Simulation summary

transition-state theory on optB88-vdW//r2SCAN+rVV10 predicts that the reaction Hf(MeCp)2Me(OMe) → Hf(MeCp)2(OMe)* + Me* (opening one of the surface's Si-O bonds; Hf(MeCp)2Me(OMe) = methoxo(methyl)bis(methylcyclopentadienyl)hafnium) on dried a-SiO2 substrate with strained Si exposed at the surface and free OH at 1.4 groups/nm² (10 Pa gas pressure, 1.45 nm² cell) (remark: r2SCAN+rVV10 missed its lab check on sticking probabilities; a higher saddle may lie on the way; one patch of a glass that a learned potential made; the slab has a lower form) has a lg(r_net / s⁻¹) per site, competing pathways excluded, T = 150 °C of 1.8, a lg(r_net / s⁻¹) per site, competing pathways excluded, T = 250 °C of 3.7, a lg(r_net / s⁻¹) per site, competing pathways excluded, T = 350 °C of 3.9 and a lg(r_net / s⁻¹) per site, competing pathways excluded, T = 450 °C of 3.1.
r2SCAN+rVV10 predicts that the reaction Ru(dmbd)(CO)3 → Ru(dmbd)(CO)2* + CO* (Ru(dmbd)(CO)3 = tricarbonyl(2,3-dimethylbutadiene)ruthenium) on bare WC(0001), W-terminated (simulation cell cross-section 0.88 nm²) (remark: other bonds change too) has a dTS(Ru–C) of the bond cleaved in the reaction of 2.74 Å and a lower bound on ν_imag of the transition state of 46 cm⁻¹.
transition-state theory on r2SCAN+rVV10 predicts that the reaction Ru(dmbd)(CO)3 → RuC9H10O3* (in which the surface's O-H bond parts; Ru(dmbd)(CO)3 = tricarbonyl(2,3-dimethylbutadiene)ruthenium) on hydroxylated wurtzite ZnO(0001) (5.6 bridging OH/nm²) (10 Pa gas pressure, 1.08 nm² cell) (remark: this method missed its lab check on sticking probabilities; a lower, reacted state exists; the polar slab has an unscreened field) has an Arrhenius activation energy of the reaction from the adsorbed state at 250 °C of 0.54 eV, a log10 of the pre-exponential factor for the reaction from the adsorbed state in s⁻¹ at 250 °C of 11.8, a lg(k/s⁻¹) for the reaction starting from the adsorbed state, 250 °C of 6.6, a log10 of the back-reaction rate constant in s⁻¹ at 250 °C of 4.2 and a log10 of the site-normalized forward reaction rate in s⁻¹ at 250 °C, treating the reaction as irreversible of 0.0.
transition-state theory on r2SCAN+rVV10 gives MoCl5 adsorbed on a full inhibitor layer of ethanethiol (bound by EtSH → C2H5S* + ½ H2; 5.0 per nm²) on bare TiN(100) surface (simulation cell cross-section 1.78 nm²) (remark: not checked against measurements; its electronic state is in doubt; the adsorbed precursor is ionized, so this holds only at about one per cell; with estimated vibrations) an activation energy for molecular desorption from the Arrhenius equation at 400 °C of 0.87 eV, a log10 of the desorption prefactor of the molecularly adsorbed species in s⁻¹ at 400 °C of 16.8, a 250 °C rate constant for desorption as the intact molecule, as log10(k/s⁻¹) of 8.4, a 400 °C rate constant for desorption as the intact molecule, as log10(k/s⁻¹) of 10.3 and a 550 °C rate constant for desorption as the intact molecule, as log10(k/s⁻¹) of 11.5.
transition-state theory on optB88-vdW//r2SCAN+rVV10 gives HfCl4 adsorbed on a full inhibitor layer of ethanol (bound by EtOH + OH* → C2H5O* + H2O; 3.4 per nm²) on OH-terminated a-MoO3 (4.1 OH/nm²) as a model for molybdenum native oxide (simulation cell cross-section 1.46 nm²) (remark: not checked against measurements; one patch of a glass that a learned potential made; with estimated vibrations) an activation energy for molecular desorption from the Arrhenius equation at 250 °C of 1.69 eV, a 150 °C rate constant for desorption as the intact molecule, as log10(k/s⁻¹) of -2.3, a 250 °C rate constant for desorption as the intact molecule, as log10(k/s⁻¹) of 1.5 and a 350 °C rate constant for desorption as the intact molecule, as log10(k/s⁻¹) of 4.1.
r2SCAN+rVV10 gives imidazole adsorbed on bare (0001) face of ruthenium (simulation cell cross-section 1.01 nm²) a ΔE_ads for the molecularly adsorbed state (negative = stable) of -2.03 eV.
transition-state theory on r2SCAN+rVV10 predicts that MoO2Cl2 adsorbed on a full inhibitor layer of butylsilane (bound by SiH3(nBu) + H* → SiC4H11* + H2; 2.7 per nm²), less one molecule per cell, on amorphous Al2O3 with 7.2 OH per nm² (1.11 nm² cell, gas at 10 Pa) (remark: not checked against measurements; one patch of a glass that a learned potential made; the slab has a lower form; with estimated vibrations) has a base-10 logarithm of the equilibrium fractional coverage of the intact adsorbate at 400 °C, without reactions of -8.1.
transition-state theory on optB88-vdW//r2SCAN+rVV10 predicts that the reaction Hf(NEtMe)4 → C12H31HfN4* + H* (by C-H scission, with the H going to the surface's N; Hf(NEtMe)4 = tetrakis(ethylmethylamido)hafnium) on bare c-TaN(100) (distorted) (10 Pa gas pressure, 1.54 nm² cell) (remark: r2SCAN+rVV10 missed its lab check on sticking probabilities; a structure isn't fully relaxed; its electronic state is in doubt; the ideal slab's distortion is peculiar to this cell; with estimated vibrations) has a lg(k/s⁻¹) for the reaction starting from the adsorbed state, 250 °C of 3.5.